Computed values

DFT (r2SCAN) gives V4ZnSi3 in I4/mmm an E_form of -0.27 eV per atom.